Calculated properties

Crystal & System & Theory & Remark & Onset energy of the oxygen K-edge NEXAFS spectrum at the 0.25 Mb level [eV] & O K-edge absorption centroid position in the 528–548 eV window [eV] & O K-edge XAS peak position (1st of 2 peaks) [eV] & O K-edge absorption peak energy (2nd of 2 peaks) [eV] \\
\hline
InGaZnO₄ (amorphous, quench rate = 3 K/ps) & O atom (neighbours Ga at 1.84 Å (which has 4 O), Ga at 1.86 Å (4 O), In at 2.19 Å (5 O)), pristine, quenched model 2, 1 eV broadening, energies calibrated against the measured ZnO peak & LAK with a full core hole on r²SCAN geometries & such values missed their lab check; a learned potential made the glass & 532.35 & 538.51 & 534.4 & 547.0 \\